{"formula": "ZrTi2Mo", "sg": "P4/mmm", "xc": "DFT (r2SCAN)", "formation enthalpy [eV per atom]": -0.02}
{"formula": "NaAcPb2S4", "sg": "Cmme", "xc": "DFT-PBEsol", "formation enthalpy [eV per atom]": -1.18}
{"formula": "ordered Hf0.5Zr0.5IrCoIn", "sg": "P-4m2", "xc": "MACE-MPA-0 (machine-learned potential)", "formation enthalpy [eV per atom]": -0.46}
{"formula": "LaPdCuGa", "sg": "R3m", "xc": "PET-OMat-S (machine-learned potential)", "formation enthalpy [eV per atom]": -0.58}
{"formula": "W2V2Se3Te5", "sg": "P3m1", "xc": "r²SCAN+rVV10", "remark": "doubtful: it includes the strain energy of another functional's geometry", "formation enthalpy [eV per atom]": -0.40}
{"formula": "FeNi5Al", "sg": "P4/mmm", "xc": "rev-vdW-DF2", "remark": "not the ground state; doubtful: it includes the strain energy of another functional's geometry", "formation enthalpy [eV per atom]": -0.04}
{"formula": "CaTiRhP2", "sg": "I-4m2", "xc": "TM", "remark": "doubtful: it includes the strain energy of another functional's geometry", "formation enthalpy [eV per atom]": -1.02}
{"formula": "Ni4CuSn2Sb", "sg": "I4/mmm", "xc": "PET-OMat-S (machine-learned potential)", "formation enthalpy [eV per atom]": 0.20}
{"formula": "Ta4Ir3", "sg": "P6/mmm", "xc": "MACE-MPA-0 (machine-learned potential)", "formation enthalpy [eV per atom]": -0.43}
{"formula": "HfSe3 (hafnium triselenide)", "sg": "Cmcm", "xc": "r²SCAN+D3(BJ)", "formation enthalpy [eV per atom]": -1.18}
{"formula": "Cr3SiP", "sg": "Cmcm", "xc": "DFT (r2SCAN)", "remark": "doubtful: it includes the strain energy of another functional's geometry", "formation enthalpy [eV per atom]": 0.16}
{"formula": "Pd4Ge", "sg": "P-1", "xc": "DFT-PBEsol", "formation enthalpy [eV per atom]": -0.37}
{"formula": "Nb2VSiGe5", "sg": "C2", "xc": "LAK", "remark": "doubtful: it includes the strain energy of another functional's geometry", "formation enthalpy [eV per atom]": -0.18}
{"formula": "Sn4C3O", "sg": "R-3m", "xc": "DFT-PBEsol", "formation enthalpy [eV per atom]": 0.65}
{"formula": "Sc2Ti2WAl3", "sg": "I-4m2", "xc": "DFT (r2SCAN)", "formation enthalpy [eV per atom]": -0.33}
{"formula": "Zr4Ni7Ge6", "sg": "Im-3m", "xc": "TPSS", "remark": "doubtful: it includes the strain energy of another functional's geometry", "formation enthalpy [eV per atom]": -0.68}
{"formula": "PdV2S6", "sg": "C2/m", "xc": "r²SCAN+D3(BJ)", "formation enthalpy [eV per atom]": -0.78}
{"formula": "InNi3Sn3", "sg": "Cm", "xc": "DFT (r2SCAN)", "formation enthalpy [eV per atom]": -0.18}
{"formula": "Sr4CuAuBi2", "sg": "P4/mmm", "xc": "DFT-PBEsol", "formation enthalpy [eV per atom]": -0.66}
{"formula": "CuGeF6", "sg": "P3", "xc": "DFT-PBEsol", "formation enthalpy [eV per atom]": -2.01}
{"formula": "Na3CaYTe4", "sg": "P-43m", "xc": "DFT (r2SCAN)", "remark": "doubtful: it includes the strain energy of another functional's geometry", "formation enthalpy [eV per atom]": -1.21}
{"formula": "MgZr3Ir2NiGa2", "sg": "Amm2", "xc": "DFT (r2SCAN)", "formation enthalpy [eV per atom]": -0.76}
{"formula": "VRhCoIr", "sg": "Pmmm", "xc": "MS-PBEl", "remark": "doubtful: it includes the strain energy of another functional's geometry", "formation enthalpy [eV per atom]": -0.40}
{"formula": "As2Se5 (arsenic pentaselenide)", "sg": "C2/m", "xc": "r²SCAN+D3(BJ)", "remark": "doubtful: it includes the strain energy of another functional's geometry", "formation enthalpy [eV per atom]": -0.03}